RPBE gives pentatitanium trisilicide (space group P63/mcm) (Mn5Si3-type, uniaxial tension along [0001], other stress components relaxed) a true tensile stress at 1% strain of 2.37 GPa, a true tensile stress at 2.5% strain of 5.65 GPa, a true tensile stress at 5% strain of 10.4 GPa and a true tensile stress at 7.5% strain of 14.3 GPa.
RPBE predicts that ordered Zn-for-Mo substitution (1 per 16 Mo sites) in molybdenum (space group Im-3m) (neutral Mo15Zn supercell, space group Pm-3m, uniaxial tension along [100], transverse stresses relaxed) has a true tensile stress at 12.5% strain of 22.1 GPa, a true tensile stress at 13.8% strain of 21.8 GPa and a true tensile stress at 15% strain of 21.1 GPa.
DFT-r2SCAN gives beryllium telluride (space group F-43m) (under [100] uniaxial tensile stress) a true tensile stress at 1% strain of 0.81 GPa, a true tensile stress at 2.5% strain of 2.04 GPa, a true tensile stress at 5% strain of 4.15 GPa, a true tensile stress at 7.5% strain of 6.27 GPa, a true tensile stress at 10% strain of 8.38 GPa and a true tensile stress at 12.5% strain of 10.4 GPa.
RPBE predicts that ordered Pt-for-Ru substitution (1 per 16 Ru sites) in ruthenium metal (space group P63/mmc) (neutral Ru15Pt supercell, space group P-6m2, uniaxial tension along [0001], all other stress components relaxed) has a true tensile stress at 1% strain of 5.06 GPa, a true tensile stress at 2.5% strain of 12.1 GPa, a true tensile stress at 5% strain of 22.4 GPa, a true tensile stress at 7.5% strain of 30.5 GPa, a true tensile stress at 8.8% strain of 33.2 GPa and a true tensile stress at 10% strain of 34.2 GPa.
DFT-r2SCAN predicts that an ordered substitutional alloy with V occupying 1/8 of the Ti sites in titanium mononitride (space group Fm-3m) (neutral Ti7VN8 cell of symmetry Fm-3m, in tension along [100], other stresses relaxed) has a true tensile stress at 1% strain of 5.31 GPa, a true tensile stress at 2.5% strain of 12.2 GPa, a true tensile stress at 5% strain of 21.3 GPa, a true tensile stress at 7.5% strain of 27.7 GPa, a true tensile stress at 10% strain of 31.7 GPa and a true tensile stress at 12.5% strain of 33.6 GPa.
DFT-PBEsol gives rhodium aluminide (space group Pm-3m) (under [110] uniaxial tensile stress) a true tensile stress at 1% strain of 2.91 GPa, a true tensile stress at 2.5% strain of 7.04 GPa, a true tensile stress at 5% strain of 13.2 GPa and a true tensile stress at 7.5% strain of 18.5 GPa.
DFT-PBEsol predicts that an ordered alloy with S on 1 of 16 Cu sites in Cu (space group Fm-3m) (neutral Cu15S cell of symmetry Im-3m, in tension along [110], other stresses relaxed) has a true tensile stress at 10% strain of 4.18 GPa.
DFT-r2SCAN gives ZrSi2 (space group Cmcm) (C49 structure, axes c < a < b, in tension along [010], other stresses relaxed) a true tensile stress at 15% strain of 17.5 GPa, a true tensile stress at 17.5% strain of 18.7 GPa, a true tensile stress at 20% strain of 19.0 GPa and a true tensile stress at 22.5% strain of 18.4 GPa.
DFT-r2SCAN predicts that cadmium selenide (space group P63mc) (wurtzite, uniaxial tension along [0001], all other stress components relaxed) has a true tensile stress at 1% strain of 0.60 GPa, a true tensile stress at 2.5% strain of 1.51 GPa, a true tensile stress at 5% strain of 3.08 GPa, a true tensile stress at 7.5% strain of 4.69 GPa, a true tensile stress at 10% strain of 6.21 GPa and a true tensile stress at 12.5% strain of 7.56 GPa.
RPBE gives indium(III) phosphide (space group P63mc) (wurtzite, uniaxial tension along [2-1-10], all other stress components relaxed) a true tensile stress at 30% strain of 9.80 GPa and a true tensile stress at 31.2% strain of 9.78 GPa.
RPBE predicts that ordered Al-for-Ga substitution (1 per 8 Ga sites) in gallium(III) nitride (space group P63mc) (wurtzite, charge-neutral Ga7AlN8 supercell, space group P3m1, uniaxial tension along [0001], other stress components relaxed) has a true tensile stress at 1% strain of 3.14 GPa, a true tensile stress at 2.5% strain of 7.78 GPa, a true tensile stress at 5% strain of 14.9 GPa, a true tensile stress at 7.5% strain of 21.0 GPa, a true tensile stress at 10% strain of 25.5 GPa and a true tensile stress at 12.5% strain of 27.1 GPa.
DFT-PBEsol gives tungsten carbide (space group P-6m2) (structure type WC, [0001] tensile test with a constant 2 GPa equal triaxial tensile prestress, otherwise relaxed, stress and strain zeroed after prestressing) (remark: past the first instability in r2SCAN) a true tensile stress at 27.5% strain of 107.7 GPa, a true tensile stress at 30% strain of 107.7 GPa, a true tensile stress at 32.5% strain of 106.4 GPa and a true tensile stress at 35% strain of 104.0 GPa.